DFT results

- trigonal NbZr2N3 [P-3m1, trigonal], same cell size and shape as HfZr2N3: DFT-PBEsol theoretical energy gap 0.00 eV